Calculated properties

Q: What does r2SCAN give for Zn2SnPbAs4 (Ama2)?
A: The volume is 26.0 Å³ per atom.

Q: What does r2SCAN give for RhCu5 (Cmmm)?
A: The volume is 11.9 Å³ per atom.

Task: estimate the PET-OMat-S (machine-learned potential) result for CuCoCl3Br (P1).
Answer: shear modulus (Hill average) 4.59 GPa, Young's modulus (Hill average) 11.01 GPa, highest zone-centre vibration of the computed cell 323.9 cm⁻¹, Poisson's ratio (Hill average) 0.201, longitudinal speed of sound in a polycrystal 2.005 km/s and transverse speed of sound in a polycrystal 1.227 km/s

Q: What does HSE06 give for Ba4CoAu (C2/m) (remark: without LO-TO splitting)?
A: The top optical phonon is 103 cm⁻¹.

Q: What does CHGNet 0.3.0 (machine-learned potential) give for K2NiF4-type Ca2GeO4 (-0.75% equibiaxial strain in (100))?
A: The energy relative to the unstrained cell is 1.131 meV/atom and the mean in-plane stress, positive in tension is -2.039 GPa.

Q: What does MACE-MPA-0 (machine-learned potential) give for YFe2GeP (I4mm) (-2.4% [110] uniaxial strain)?
A: The volume is 14.6 Å³ per atom.

Experiment gives unstrained As2S3 (phase not stated) a smallest direct gap of 2.9 eV (single crystal, 10 K, strong direct-transition edge, optical absorption).
Task: estimate the LDA result for As2S3 (P-1) (+2% equibiaxial strain in (001)).
Answer: calculated smallest direct gap 1.997 eV

Q: What does r2SCAN+rVV10 give for Cs2Ge2Se5 (P2_1/c)?
A: The energy of formation is -0.83 eV per atom.

Q: What does rev-vdW-DF2 give for Au3Si (Pm-3m)?
A: The energy of formation is 0.18 eV per atom.

Q: What does rev-vdW-DF2 give for SO3 (P2_1/c) (+2% [001] uniaxial strain)?
A: The mean electron mass is 0.82 electron masses.

Q: What does PBEsol give for Ba2MgSO6 (Fm-3m)?
A: The static permittivity is 20.8.

Q: What does SevenNet-0 (machine-learned potential) give for Ir7Zn (Fm-3m)?
A: The lowest optical phonon at the zone centre (negative if imaginary) is 60.08 cm⁻¹.

Task: estimate the EV93 result for Si2H2Cl4 (P21/c) (at 4 GPa).
Answer: calculated smallest direct gap 4.870 eV

Task: estimate the MACE-MPA-0 (machine-learned potential) result for Ba2RuPdZn (Imm2) (remark: without LO-TO splitting).
Answer: top optical phonon 159 cm⁻¹

Task: estimate the HSEsol result for Ge3As2Sb (C2/m) (+1.5% biaxial strain in the (001) plane).
Answer: calculated band gap 0.62 eV

Task: estimate the r2SCAN result for W2CoPt9 (P4/mmm).
Answer: density 20.05 g/cm³, mean distance to the nearest neighbour 2.725 Å, lattice constant a 3.943 Å, lattice constant c 11.62 Å and mean distance from the Co site to its 12 nearest neighbours 2.772 Å